First-principles data

* FeIn2 in Fmmm, #69, on the lattice of FeSn2: PBEsol+DMFT computed energy gap 0.0 eV
* AgInSb in Ima2, #46: r2SCAN formation enthalpy 0.1 eV atom⁻¹
* wurtzite cadmium oxide, +1.5% biaxial strain in the (10-10) plane: vdW-DF3-opt2 E_strain 1.578 meV atom⁻¹, average of the two in-plane principal stresses (tension taken as positive) 1.082 GPa
* RbKAuAs in P2_1/m, #11, -2.25% biaxial strain in the (010) plane: PBEsol average volume per atom 30 Å^3/atom